Simulation summary

NiPdPtMn in Pmmm, #47; DFT-PBEsol; net magnetic moment 1.15 μB per atom
PbCuCoMn in F-43m, #216; WC; net magnetic moment 1.11 μB per atom
NiBr2 in R-3m, #166; vdW-DF-C09; net magnetic moment 0.67 μB per atom
Sn2CuCo5 in Pmm2, #25; DFT-PBE; net magnetic moment 0.61 μB per atom
BiFePb2O6 in Fm-3m, #225; DFT-PBEsol (remark: not the ground state; doubtful: the k-mesh, or the interpolation on it, may be too coarse); net magnetic moment 0.29 μB per atom
CoMnAs2O7 in C2, #5; PBE+U; net magnetic moment 0.00 μB per atom
H4CuO2Cl2 in C2/m; revTPSS (remark: not the ground state); net magnetic moment 0.11 μB per atom
NiHg2F4 in Imma, #74; PBE+U; net magnetic moment 0.29 μB per atom
FeSb3 skutterudite, -2.4% strain along the [111] axis, no transverse cell relaxation; DFT-PBE; net magnetic moment 0.25 μB per atom
SnAlNiMn in F-43m, #216, using the MnNiGaSn cell parameters; MS2; net magnetic moment 0.99 μB per atom
ZrMn2O4 in P4322, #95; PBE+U; net magnetic moment 0.00 μB per atom
Mn2Lu3Si3 in Cmcm, #63; DFT-PBE; net magnetic moment 0.00 μB per atom
Na3VGe2O7 in P63/mmc; PBE+U; net magnetic moment 0.15 μB per atom
FeCo in Cmmm, #65, +1% uniaxial strain parallel to [001]; SCAN; net magnetic moment 2.33 μB per atom [measured: unstrained FeCo (CuZn type, Pm-3m): saturation moment per atom 2.35 μB (0 K, ordered state)]
MnCl2 in C2/m, #12; r2SCAN0; net magnetic moment 0.00 μB per atom
CoAl in Pm-3m, #221, using the HfCo cell parameters; DFT-PBE; net magnetic moment 0.26 μB per atom